DFT results

DFT (r2SCAN) predicts that cubic NiP (nickel monophosphide) in Fm3̄m has a G of 16 GPa and a Young's modulus of 44 GPa. r²SCAN+U gives triclinic La₂NiO₆Ti in P1̄ a G of 80 GPa and a Young's modulus of 206 GPa. r²SCAN+rVV10 gives trigonal AgTe₂Tm in P3̄m1 a G of 22 GPa and a Young's modulus of 59 GPa. DFT (r2SCAN) predicts that Ru3Sn4Sb3 in Im-3m has a G of 85 GPa and a Young's modulus of 208 GPa. DFT (r2SCAN) predicts that monoclinic AuCuSiTe₃ in Cc has a G of 23 GPa and a Young's modulus of 60 GPa. r²SCAN+rVV10 gives tetragonal As₂Be₃SiTe₂ in I4̄2d a G of 53 GPa and a Young's modulus of 127 GPa. DFT (r2SCAN) gives monoclinic AuLaO₂ in P2/c a G of 32 GPa and a Young's modulus of 88 GPa. r²SCAN+rVV10 gives monoclinic Al₂CdN₄Si in Pc a G of 110 GPa and a Young's modulus of 279 GPa. r²SCAN+rVV10 predicts that rhombohedral Pt₃Te₄ in R3m has a G of 18 GPa and a Young's modulus of 48 GPa. r²SCAN+rVV10 predicts that trigonal At₂Ge in P3̄m1 has a G of 11 GPa and a Young's modulus of 27 GPa. r²SCAN+U predicts that rutile iron dioxide has a G of 68 GPa and a Young's modulus of 177 GPa. DFT (r2SCAN) gives triclinic Be₃GeN₅P in P1 a G of 175 GPa and a Young's modulus of 416 GPa. DFT (r2SCAN) gives trigonal ErSSi in P3m1 a G of 50 GPa and a Young's modulus of 130 GPa. DFT (r2SCAN) predicts that 4H-gallium nitride in P6₃mc has a G of 114 GPa and a Young's modulus of 286 GPa. Experiment gives GaN (hexagonal, P63mc) a Young's modulus of 305 GPa (Voigt average of measured single-crystal stiffnesses). Experiment gives GaN (wurtzite, P63mc) a shear modulus of 121 GPa (single crystal, indentation). DFT (r2SCAN) predicts that MnZnP7 in P1 has a G of 93 GPa and a Young's modulus of 220 GPa. DFT (r2SCAN) gives orthorhombic MoSi₄Ti in F222 a G of 134 GPa and a Young's modulus of 321 GPa. DFT (r2SCAN) gives cubic NaAu (sodium auride) in Fm3̄m a G of 7 GPa and a Young's modulus of 18 GPa. r²SCAN+rVV10 gives AgSnSbSe3 in P3m1 a G of 17 GPa and a Young's modulus of 48 GPa. DFT (r2SCAN) predicts that CaIrSi in P4/nmm has a G of 58 GPa and a Young's modulus of 140 GPa. DFT (r2SCAN) gives tetragonal HfNb₅Ta₂ in P4/mmm a G of 36 GPa and a Young's modulus of 101 GPa. r²SCAN+rVV10 gives rhombohedral MgCN₂ (magnesium cyanamide) in R3̄m a G of 27 GPa and a Young's modulus of 76 GPa. DFT (PBEsol) predicts that hexagonal C₃V₂W in P6₃/mmc has a G of 263 GPa and a Young's modulus of 630 GPa. DFT (r2SCAN) predicts that Be2PN3 in Cc has a G of 196 GPa and a Young's modulus of 458 GPa. DFT (r2SCAN) predicts that trigonal Fe₂P₂Th in P3₂21 has a G of 71 GPa and a Young's modulus of 183 GPa. DFT (r2SCAN) gives trigonal Al₂Co₄O₉ in P3̄c1 a G of 167 GPa and a Young's modulus of 415 GPa. DFT (r2SCAN) predicts that orthorhombic P₂Ru₂Th in Pnma has a G of 117 GPa and a Young's modulus of 293 GPa. DFT (PBEsol) predicts that K3C4S in R-3m has a G of 25 GPa and a Young's modulus of 61 GPa. r²SCAN+rVV10 gives cubic BaBi₃ in Pm3̄m a G of 18 GPa and a Young's modulus of 48 GPa. DFT (r2SCAN) gives orthorhombic BeGa₄S₇ in Imm2 a G of 31 GPa and a Young's modulus of 76 GPa. r²SCAN+rVV10 gives TlLaW2O8 in C2/c a G of 41 GPa and a Young's modulus of 108 GPa. DFT (r2SCAN) predicts that orthorhombic Gd₂HfO₅ in Cmcm has a G of 45 GPa and a Young's modulus of 122 GPa. r²SCAN+U gives triclinic La₃Mo₄O₁₂ in P1 a G of 66 GPa and a Young's modulus of 176 GPa.